Calculated properties

At the HSE06 hybrid DFT level, tetragonal Pd₂CuSn [P4/mmm] shows a softest optical mode frequency at q = 0 (negative if unstable) of 85.85 1/cm.

At the PET-MAD-S 1.6+D3(BJ) (machine-learned potential) level, CsRbAu2SSe [Amm2] shows a softest optical mode frequency at q = 0 (negative if unstable) of 30.03 1/cm.

At the PET-OMat-S (machine-learned potential) level, orthorhombic Ti₂In₃ [Fdd2] shows a softest optical mode frequency at q = 0 (negative if unstable) of 53.16 1/cm.

According to DFT (PBEsol), tetragonal Rb₂SnCl₄I₂ [I4/mmm] has a softest optical mode frequency at q = 0 (negative if unstable) of -33.87 1/cm, a reflectivity at 589 nm of 13.60 %, a refractive index at 589 nm of 2.148, an extinction coefficient at 589 nm of 0.187, a refractive index at 193 nm of 2.041 and an extinction coefficient at 193 nm of 1.074.

According to SevenNet-0 (machine-learned potential), tetragonal LaScAl₂O₆ [P4/mmm] has a softest optical mode frequency at q = 0 (negative if unstable) of -241.7 1/cm.

According to rVV10, orthorhombic C₆H₉FO₄ [P2₁2₁2₁] (at 4 GPa) has a softest optical mode frequency at q = 0 (negative if unstable) of 51.59 1/cm.

According to HSE06 hybrid DFT, trigonal SrScPt₂Ga₂ [P-3m1] has a softest optical mode frequency at q = 0 (negative if unstable) of 62.26 1/cm.

According to DFT (PBEsol), cubic RhCo₂ [Fd-3m] has a softest optical mode frequency at q = 0 (negative if unstable) of 110.2 1/cm.

According to rVV10, triclinic C₈H₉NSe [P-1] (at 1.5 GPa) has a softest optical mode frequency at q = 0 (negative if unstable) of 55.59 1/cm.

At the rVV10 level, triclinic C₁₀H₁₈Br₂N₄S₂Sn [P-1] (remark: doubtful: the cell isn't fully relaxed) shows a softest optical mode frequency at q = 0 (negative if unstable) of -41.76 1/cm.

At the PET-OMat-S (machine-learned potential) level, rhombohedral Co₂ZnSn₄ [R-3m] shows a softest optical mode frequency at q = 0 (negative if unstable) of 62.01 1/cm.

At the PET-OMat-S (machine-learned potential) level, cubic NbAu₇ [Fm-3m] shows a softest optical mode frequency at q = 0 (negative if unstable) of 49.55 1/cm.

According to AM05, tetragonal ZnLuAlSe₄ [I-4] has a softest optical mode frequency at q = 0 (negative if unstable) of 60.87 1/cm.

At the SevenNet-0+D3(BJ) (machine-learned potential) level, orthorhombic MgCdGe₂O₄ [Pmm2] (remark: doubtful: it relaxed to a cell whose proportions differ from the given one's by over 8%) shows a softest optical mode frequency at q = 0 (negative if unstable) of -200.6 1/cm.

According to MACE-MPA-0 (machine-learned potential), monoclinic Hf₂PdSi₂ [C2/m] has a softest optical mode frequency at q = 0 (negative if unstable) of 77.52 1/cm.

At the PET-OMat-S (machine-learned potential) level, monoclinic Pd₅Zn [C2/m] shows a softest optical mode frequency at q = 0 (negative if unstable) of 82.28 1/cm.